First-principles data

formula, system, method, remark, result
TiN(111) with θ(O) = 1 at the next N sites and θ(H) = 1/3 on top of the O, "reaction C5H13O2Si* + H2 → C5H14O2Si + H* at a full inhibitor layer of trimethoxy(propyl)silane (bound by Si(nPr)(OMe)3 + H* → SiC5H13O2* + CH4O; 1.8 per nm²), at a gas pressure of 10 Pa, in a 1.62 nm² simulation cell", transition-state theory on optB88-vdW//r²SCAN+rVV10, r2SCAN+rVV10 missed its lab check on layers' densities and losses; a lower path may exist; with estimated vibrations, "log10 of the net rate per site in s⁻¹ at 150 °C, for this reaction in the absence of competing ones -31.2; log10 of the net rate per site in s⁻¹ at 250 °C, for this reaction in the absence of competing ones -24.7; log10 of the net rate per site in s⁻¹ at 350 °C, for this reaction in the absence of competing ones -20.3; log10 of the net rate per site in s⁻¹ at 450 °C, for this reaction in the absence of competing ones -17.1"
a-SiO2 with an OH site density of 4.1 sites/nm², "reaction O-H* + Ru(EtCp)2 → O-Ru(EtCp)* + EtCpH (Ru(EtCp)2 = bis(ethylcyclopentadienyl)ruthenium) at a full inhibitor layer of benzotriazole (bound by benzotriazole + OH* → C6H4N3* + H2O; 2.1 per nm²), less one molecule per cell,, at a gas pressure of 10 Pa, in a 1.45 nm² simulation cell", transition-state theory on r²SCAN+rVV10, not checked against measurements; one patch of a glass that a learned potential made; the reference layer relaxed to a lower form; the slab has a lower form; with estimated vibrations, "log10 of the net rate per site in s⁻¹ at 150 °C, for this reaction in the absence of competing ones -14.0; log10 of the net rate per site in s⁻¹ at 250 °C, for this reaction in the absence of competing ones -10.5; log10 of the net rate per site in s⁻¹ at 350 °C, for this reaction in the absence of competing ones -8.2"
OH-terminated hexagonal La2O3(0001) at a coverage of 10.0 OH nm⁻², "reaction O-H* + Ru(EtCp)2 → O-Ru(EtCp)* + EtCpH (Ru(EtCp)2 = bis(ethylcyclopentadienyl)ruthenium) at a full inhibitor layer of butanethiol (bound by BuSH + OH* → C4H9S* + H2O; 5.8 per nm²), less one molecule per cell,, at a gas pressure of 10 Pa, in a 1.20 nm² simulation cell", transition-state theory on rev-vdW-DF2//r²SCAN+rVV10, "not checked against measurements; from a constrained structure, not a true saddle; the final products' energy is unknown; the slab has a lower form; the surface has many forms, and lower ones may exist; with estimated vibrations", "log10 of the net rate per site in s⁻¹ at 150 °C, for this reaction in the absence of competing ones -78.1; log10 of the net rate per site in s⁻¹ at 250 °C, for this reaction in the absence of competing ones -63.5; log10 of the net rate per site in s⁻¹ at 350 °C, for this reaction in the absence of competing ones -53.5"
0.50 ML O/W(110) in the (2×1) phase (3-fold hollow sites), "reaction [C4H9S]* + Ru(EtCp)2 → EtCp* + [C4H9S]Ru(EtCp) (Ru(EtCp)2 = bis(ethylcyclopentadienyl)ruthenium) at a full inhibitor layer of butanethiol (bound by BuSH → C4H9S* + ½ H2; 5.3 per nm²), at a gas pressure of 10 Pa, in a 1.70 nm² simulation cell", transition-state theory on r²SCAN+rVV10, "not checked against measurements; an inhibitor lifts off the surface, over an unknown barrier; from a constrained structure, not a true saddle; the final products' energy is unknown; with estimated vibrations", "log10 of the net rate per site in s⁻¹ at 150 °C, for this reaction in the absence of competing ones -74.8; log10 of the net rate per site in s⁻¹ at 250 °C, for this reaction in the absence of competing ones -60.7; log10 of the net rate per site in s⁻¹ at 350 °C, for this reaction in the absence of competing ones -51.0"